Computed values

[DD-RSH-CAM] orthorhombic Ag2BaS3SeSi (Cmm2): calculated electronic band gap = 2.38 eV
[HSE06] rhombohedral Co3CuTaTi (R3m): DOS near E_F (about ±0.2 eV) = 0.621 states/eV per atom
[MACE-MPA-0 (machine-learned potential)] tetragonal AsSeTa (P4/nmm): softest optical mode frequency at q = 0 (negative if unstable) = 62.33 1/cm
[vdW-DF] rhombohedral Cu3NbSe3Te (R3m): electron effective mass m* = 1.17 m_0
[PBEsol] orthorhombic CoCu3 (Cmmm), fixed CoPt3 cell: DOS near E_F (about ±0.2 eV) = 1.102 states/eV per atom, Fermi velocity averaged over the Fermi surface = 2.360 10⁵ m/s, spin polarisation in the vicinity of the Fermi level = -71.25 %, highest spin moment of any atom = 1.692 μ_B, orbital magnetic moment of the most magnetic element = 0.158 μ_B
[PET-OMat-S (machine-learned potential)] Pd3Si4 (C2/m), +1% biaxial strain in the (001) plane: volume per atom = 16.1 Å3/atom
[r²SCAN] YMn2Ga2 (P4/nmm) (remark: doubtful): DOS near E_F (about ±0.2 eV) = 0.575 states/eV per atom
[rSCAN] orthorhombic scandium orthotantalate (ScTaO4) (Cmmm), -1% uniaxial deformation along [010]: strain energy = 1.339 meV per atom, uniaxial normal stress (compression negative) = -3.187 GPa
[PET-OMat-S (machine-learned potential)] kesterite CZGeS, -2% uniaxial deformation along [110]: volume per atom = 18.9 Å3/atom
[PET-OMat-S (machine-learned potential)] monoclinic Al2AsInSb2 (Cm): bulk modulus K = 49 GPa
[r²SCAN] Sc4CoGa3 (Pmm2): density ρ = 4.999 g/cm3, avg. NN distance r_NN = 2.659 angstrom, a-axis lattice constant = 3.475 angstrom, lattice parameter b = 4.154 angstrom, cell length c = 10.31 angstrom, average nearest-neighbor distance at the 7-coordinate Sc site = 2.842 angstrom
[BEEF-vdW] cubic AlPd3 (Pm-3m), fixed Pd3Sn cell: bulk modulus K = 83 GPa
[PBEsol] tetragonal AgAlCd2Te4 (I-42m): softest optical mode frequency at q = 0 (negative if unstable) = 32.89 1/cm
[RPA@r2SCAN] orthorhombic BaCa3S4 (Cmmm), Imma ordering: formation energy from the elements = -2.46 eV/atom
[r²SCAN] orthorhombic As3In8Sb5 (C222), -1.6% uniaxial deformation along [100]: longest As bond length in the first coordination shell = 3.164 angstrom, strain averaged over the two transverse directions = 0.415 %
[mBEEF] tetragonal CCo2InRh (P4/mmm), fixed MgRhCo2C cell: DOS near E_F (about ±0.2 eV) = 0.373 states/eV per atom, spin polarisation in the vicinity of the Fermi level = 13.99 %, highest spin moment of any atom = 1.177 μ_B